DFT results

* Ti2O3, slab cut parallel to the (11-20) plane, approx. thickness 8 Å, Se instead of the outermost O: DFT-LDA WF 4.8 eV
* (010)-oriented orthorhombic ordered LaP0.2As0.8 surface (Immm), 6.1 Å thin film: DFT (PBEsol) WF 3.6 eV
* (11-20)-oriented hexagonal RuCo3 surface (P-6m2), 3.8 Å thin film: HISS (remark: doubtful) WF 4.4 eV
* (110)-oriented tetragonal Nb3Au surface (P4/mmm), 11.9 Å thin film: r2SCAN meta-GGA WF 4.4 eV
* Pd2AsTe (P21/c), (010) surface, 9.7 Å film: HSE12s WF 5.1 eV
* (110)-oriented pyrite PdN2 surface, 6.9 Å thin film: HLE17 (remark: doubtful: a label or description may not fit the structure that was computed) WF 5.7 eV
* TaNb2O6 (P42/mnm), (001) surface, 17.5 Å film: SG4 WF 3.2 eV
* (001)-oriented cubic AgAl surface (Fd-3m), 8.0 Å thin film: HSE06 hybrid DFT WF 4.3 eV
* (0001)-oriented rhombohedral Rh4NiSi2 surface (R-3m), 13.1 Å thin film: r2SCAN+rVV10 WF 4.5 eV
* (10-10)-oriented hexagonal Mg3Ir2PtIn3 surface (P-62m), 13.2 Å thin film: HSE06 hybrid DFT WF 4.1 eV
* (11-20)-oriented hexagonal Ag3Cu surface (P-6m2), 7.0 Å thin film: DFT-LDA (remark: doubtful: the cells may differ in a second way, such as a distortion that only some of them made, so their differences needn't come from the stated change) WF 4.8 eV
* Ba2YS3, slab cut parallel to the (10-10) plane, film thickness ~14 Å, plane indexed on the ordered lattice, Pb replacing the outermost Ba atoms: HSE12s+SOC WF 4.0 eV